crystal	space group	functional	result
strontium scandium chloride (SrScCl5)	P212121, No. 19	DFT (r2SCAN)	density 2.74 g/cm³; energy above competing phases 43 meV/atom; cohesive energy 4.34 eV/atom
Ta2V3Si	P63/mmc	DFT (r2SCAN)	density 10.32 g/cm³; energy above competing phases 7 meV/atom; cohesive energy 6.14 eV/atom; states at Fermi level 0.90 per eV per atom